With r²SCAN, we obtain for Sc2Pt3Sn [P-3m1, no. 164] an ε_2 at 3 eV excluding the intraband (Drude) term of 8.5 and an ε_2 at 5 eV excluding the intraband (Drude) term of 13.